Simulation summary

Q: What does r2SCAN+rVV10 give for Sc2HfB6 (R-3m, #166)?
A: The energy of formation is -0.98 eV per atom.

Q: What does r2SCAN+rVV10 give for RbBa2GaTe4 (Pnma)?
A: The volume is 37.8 Å³ per atom.

Q: What does r2SCAN give for W2GeSi3 (P4mm)?
A: The density is 10.50 g/cm³, the energy above competing phases is 50 meV/atom, the cohesive energy is 5.82 eV/atom and the states at Fermi level is 0.07 per eV per atom.

Q: What does r2SCAN+rVV10 give for the (021) surface of Cd2SbAs3 (C2) (remark: may be polar)?
A: The surface energy is 0.62 J/m².

Task: estimate the Meep, on r2SCAN result for Ta2MoSi6 (C222, #21).
Answer: wire-grid extinction ratio at 365 nm 60.2 dB and wire-grid transmittance at 365 nm 58 %

Task: estimate the r2SCAN+rVV10 result for Sr2PrY2As4Br (R-3m, #166) (remark: 4f levels left out).
Answer: calculated least direct gap 0.89 eV

Q: What does HSE06 give for K3NaGa4O8 (P21)?
A: The calculated band gap is 4.77 eV.

Task: estimate the r2SCAN result for lithium metaarsenate (R3c, #161).
Answer: density 5.04 g/cm³, energy above competing phases 148 meV/atom and cohesive energy 4.14 eV/atom
As measured, LiAsO3 (C2/c) has a density of 3.66 g/cm³ (single crystal, pycnometry).

Q: What does r2SCAN give for MgHfWO6 (R3, #146)?
A: The electronic permittivity is 4.47, the lowest optical vibration at Γ is 147 cm⁻¹, the highest vibration at Γ, with the longitudinal shift is 939 cm⁻¹ and the mean frequency of the polar vibrations is 198 cm⁻¹.

Task: estimate the r2SCAN+rVV10 result for HgAsO3 (P-31m, #162).
Answer: energy of formation -1.09 eV per atom

Q: What does r2SCAN give for the (0 2 1) surface plane of Ba4Bi2Cd2O10(O2) (Cm, #8) (remark: may be polar)?
A: The surface energy is 0.83 J/m².

Q: What does r2SCAN+U give for Pt2TiO6 (P42/mnm, #136)?
A: The mean linear thermal expansion at 300 K in the full quasi-harmonic approximation by r2SCAN+U is 3.3 10⁻⁶/K, the share of the positive part of the expansion at 300 K that modes with a negative Grüneisen parameter cancel, by r2SCAN+U is 10 % and the ratio of the lattice thermal conductivity to the linear expansion at 300 K in r2SCAN+U is 9.20 MW/m.

Task: estimate the PBEsol result for AlTi4N3 (P63/mmc, #194).
Answer: energy of formation -1.63 eV per atom

Q: What does HSE06 give for Al2GeTe (I-42d)?
A: The net moment is 0.00 μB per atom.

Q: What does r2SCAN give for Rb2Si4O9 (C2/m, #12)?
A: The bulk modulus is 29 GPa.

Q: What does r2SCAN give for VMn2Co3Ge2Si (Amm2, #38)?
A: The volume is 12.7 Å³ per atom.